Calculated properties

Compound, Symmetry, System, Functional, Result
MgAg2GeS4, I-4, -, DFT (r2SCAN), atomic volume 22.4 Å³ per atom
tungsten triselenide, Im-3, -2% biaxial strain in the (001) plane, DFT (PBEsol), lowest zone-center optical phonon frequency (negative if imaginary) 91.14 cm^-1